TASK run on an O vacancy with added NH near the interface of orthorhombic Hf0.5Zr0.5O2(100) on amorphous SiO2, 0.3 Å into the orthorhombic Hf0.5Zr0.5O2 from interface 1 (remark: one site in one model; a metastable level in HSE06; the same calculation in HSE06 missed its lab check) finished: defect charge transition energy (+1/0) above the valence band edge of orthorhombic Hf0.5Zr0.5O2 = 0.27 eV
DFT-r2SCAN run on O interstitial (O_i) near the interface, o-Hf0.5Zr0.5O2(100) on a-Al2O3, on the a-Al2O3 side, 2.4 Å from interface 1, bonds to Al: 4 at charge 0, 3 at charge -2 (remark: one site in one model; a metastable level in HSE06; not converged with the cell's size; the same calculation in HSE06 missed its lab check) finished: defect charge transition energy (0/-1) above the valence band edge of orthorhombic Hf0.5Zr0.5O2 = 1.74 eV, defect charge transition energy (-1/-2) above the valence band edge of orthorhombic Hf0.5Zr0.5O2 = 1.54 eV